## a free-standing (100) film of 6 cation layers cut from antipolar orthorhombic (Pbca) HfO2, indexed on a 10.0 × 5.2 × 5.0 Å cell, with 2 NH3 taken up on each face per 26 Å² cell
one-shot HSE06 on r²SCAN+rVV10 orbitals and geometries results
remark: not checked against measurements; the lowest empty level may be a vacuum state; sensitive to the arrangement of H; the k-mesh can miss a band edge
EA (average of both surfaces): 0.62 eV
calculated Eg (counting any surface states): 4.9 eV

## M-phase (P21/c) ZrO2 (111) film with 6 layers of metal ions and vacuum on both sides, pristine surface
one-shot HSE06 on r²SCAN+rVV10 orbitals and geometries results
remark: not checked against measurements; the k-mesh can miss a band edge
E_vac − E_CBM(bulk) averaged over both faces: 2.65 eV

## free-standing (100) slab of polar orthorhombic (Pca21) Hf0.5Zr0.5O2 with 6 cation layers, polar c axis, alternating Hf and Zr planes, 1×2 supercell, clean surfaces
r²SCAN+rVV10 results
remark: not checked against measurements; the k-mesh can miss a band edge
Eea relative to the bulk conduction-band edge (positively polarised face): 3.30 eV
electron affinity χ of the negatively poled surface, referenced to the bulk conduction band minimum: 3.50 eV

## free-standing brookite TiO2(100) slab with 6 cation layers, Miller indices referred to a 9.2 × 5.4 × 5.1 Å cell, 3 H2O adsorbed per 28 Å² surface cell on each side
HSE06 on r²SCAN+rVV10 geometries results
remark: not checked against measurements; some molecules are loosely bound and turn easily; sensitive to the arrangement of H; the k-mesh can miss a band edge
E_vac − E_CBM(bulk) averaged over both faces: 3.74 eV